First-principles data

compound; symmetry; case; functional; surface energy [J/m2]; experiment
α-quartz SiO₂ (0001) surface; P3₂21, no. 154; d_slab = 9.1 Å; PET-OMAD-S (machine-learned potential); 2.34; SiO2 (quartz, P3121): mean surface energy = 0.78 J/m² (powder)
Cd2SSe; P3m1; (11-20) surface, 4.2 Å film; DFT (PBEsol); 0.30; -
trigonal ZnCdSrAs₂ (112̄0) surface; P3m1, no. 156; d_slab = 8.6 Å; PET-OMAD-S (machine-learned potential); 0.61; -
trigonal ordered AlP₀.₅Sb₀.₅ (112̄0) surface; P3m1, no. 156; d_slab = 6.1 Å; DFT (r2SCAN); 0.65; -